amorphous SiO2 with 4.1 OH per nm², reaction O-H* + O-BH2* → (O)2BH* + H2 (later ligand exchange; following O-H* + BH3 → O-BH2* + H2; the grafted B is bonded to one O and one OH of the surface), 1.45 nm² cell / r2SCAN+rVV10 (remark: one patch of a glass that a learned potential made) / slab HOMO energy vs. vacuum before reaction -7.54 eV / E_LUMO − E_vac of the slab before reaction -1.88 eV / transition-state shift in the cell's outward dipole with respect to the surface before the reaction step 0.06 e Å
β-Si3N4(0001) surface with 6.0 F atoms and 6.0 NH groups per nm², etch step (*N)SiF3 + HF(g) + NH3(g) → *NH + NH3(g) + SiF4(g) (HF breaking the last Si-N back bond, with NH3 as the proton's relay; once the site has reacted with 2 HF), lateral cell size: 1.50 nm² / r2SCAN+rVV10 (remark: one edge is a state of the slab's back) / slab HOMO energy vs. vacuum before the reaction step -6.38 eV / vacuum-aligned LUMO level of the starting slab -1.76 eV / top of the slab's occupied states relative to vacuum at the end of the step, with any evolved gas removed -6.08 eV / position of the slab's lowest empty electronic level after the step and loss of any gaseous product (vacuum level set to zero) -1.47 eV
hydrogen-covered Si(001) with a (2×1) reconstruction, reaction Si(SiH3)4(g) + H* → Si(SiH3)3* + SiH4(g) (exchange with a surface group; the two bonds swap partners) at a surface Si atom, computational cell spanning 2.36 nm^2 / r2SCAN+rVV10 (remark: its k-points omit Γ, so the gap may be too wide) / slab HOMO energy vs. vacuum before reaction -5.38 eV / E_LUMO − E_vac of the slab before reaction -3.40 eV / highest occupied orbital energy E_HOMO of the reacted slab (vacuum level at zero, any gaseous product desorbed) -5.39 eV